Calculations on the aqueous species RuO3(OH)2²⁻ (trigonal bipyramidal, triplet) with B3LYP-D4/C-PCM with 12 explicit outer waters yield a mean Ru–oxo bond distance of 1.752 Å, a mean Ru–OH bond distance of 2.042 Å, a mean count of donated hydrogen bonds to outer-sphere water of 1 and a mean H-bond count with outer waters (solute as acceptor) of 9.